Computed values

Q: What does r²SCAN give for Na4WO5 [P-1, #2]?
A: The V/N is 11.9 Å3/atom.